Q: What does PET-MAD (a learned potential) give for O/Ni(1 ML)/Rh/Ir(111)?
A: The O adsorption energy at 1/4 ML is -4.05 eV, the O adsorption energy from 1/4 to 1/2 ML is -3.50 eV, the O adsorption energy from 1/2 to 1 ML is -2.24 eV and the upright O vibration at 1/4 ML is 400 cm⁻¹.

Task: estimate the BEEF-vdW (Quantum ESPRESSO, free layers: 2, layers: 4) result for O adsorbed on monolayer Pt on Os/Rh(111) under +6% strain.
Answer: O adsorption energy at 1/4 ML -0.88 eV, O adsorption energy from 1/4 to 1/2 ML -0.409 eV, O adsorption energy from 1/2 to 1 ML 0.512 eV and upright O vibration at 1/4 ML 402 cm⁻¹

Task: estimate the PET-MAD (a learned potential) result for O/Mg(0001) (ε = -1.3%).
Answer: O adsorption energy at 1/4 ML -5.53 eV, O adsorption energy from 1/4 to 1/2 ML -5.77 eV, O adsorption energy from 1/2 to 1 ML -5.71 eV and upright O vibration at 1/4 ML 267 cm⁻¹

Q: What does the mean of r2SCAN and BEEF-vdW give for O/Pd(111) (ε = -2.2%)?
A: The O adsorption energy at 1/4 ML is -1.24 eV, the O adsorption energy from 1/4 to 1/2 ML is -0.414 eV, the O adsorption energy from 1/2 to 1 ML is 0.961 eV, the upright O vibration at 1/4 ML is 463 cm⁻¹ and the energy of swapping the top two layers under oxygen is 0.00 eV/atom.

Q: What does PET-MAD (a learned potential) give for O adsorbed on monolayer Ir on Pd/Cu(111) under +5.2% strain?
A: The O adsorption energy at 1/4 ML is -3.52 eV, the O adsorption energy from 1/4 to 1/2 ML is -2.61 eV, the O adsorption energy from 1/2 to 1 ML is -0.754 eV and the upright O vibration at 1/4 ML is 567 cm⁻¹.

Q: What does r2SCAN (our DFT code) give for an O adlayer on a monolayer Rh film on the Os(0001) substrate?
A: The O adsorption energy at 1/4 ML is -1.98 eV, the O adsorption energy from 1/4 to 1/2 ML is -1.48 eV, the O adsorption energy from 1/2 to 1 ML is -0.542 eV, the change in work function at 1/4 ML is 0.59 eV and the upright O vibration at 1/4 ML is 440 cm⁻¹.

Task: estimate the PET-MAD (a learned potential) result for O adsorbed on monolayer Pd on Au/Nb(110) under +2% strain.
Answer: O adsorption energy at 1/4 ML -2.42 eV, O adsorption energy from 1/4 to 1/2 ML -1.67 eV, O adsorption energy from 1/2 to 1 ML -0.962 eV and upright O vibration at 1/4 ML 329 cm⁻¹

Task: estimate the PET-MAD (a learned potential) result for an O adlayer on a monolayer Tc film on the Au(111) substrate.
Answer: O adsorption energy at 1/4 ML -6.05 eV, O adsorption energy from 1/4 to 1/2 ML -4.26 eV, O adsorption energy from 1/2 to 1 ML -3.92 eV and upright O vibration at 1/4 ML 549 cm⁻¹

Task: estimate the BEEF-vdW (Quantum ESPRESSO) result for O adsorbed on monolayer Os on Ir/Pd(111) under +8% strain.
Answer: O adsorption energy at 1/4 ML -3.41 eV, O adsorption energy from 1/4 to 1/2 ML -2.78 eV, O adsorption energy from 1/2 to 1 ML -1.24 eV, change in work function at 1/4 ML 0.05 eV and upright O vibration at 1/4 ML 352 cm⁻¹

Task: estimate the the mean of r2SCAN and BEEF-vdW result for oxygen on a monolayer of Pt on Os on Re(0001) at +2.2% strain.
Answer: O adsorption energy at 1/4 ML -0.824 eV, O adsorption energy from 1/4 to 1/2 ML -0.448 eV, O adsorption energy from 1/2 to 1 ML 0.474 eV, upright O vibration at 1/4 ML 427 cm⁻¹ and energy of swapping the top two layers under oxygen -0.072 eV/atom

Q: What does PET-MAD (a learned potential) give for O on Pt/Ir/Pt(111) (ε = -2.7%)?
A: The O adsorption energy at 1/4 ML is -2.00 eV, the O adsorption energy from 1/4 to 1/2 ML is -1.23 eV, the O adsorption energy from 1/2 to 1 ML is 0.112 eV and the upright O vibration at 1/4 ML is 484 cm⁻¹.

Task: estimate the PET-MAD (a learned potential) result for O on Ru/Pd/Ru(0001) (ε = +5%).
Answer: O adsorption energy at 1/4 ML -4.51 eV, O adsorption energy from 1/4 to 1/2 ML -3.81 eV, O adsorption energy from 1/2 to 1 ML -3.04 eV and upright O vibration at 1/4 ML 452 cm⁻¹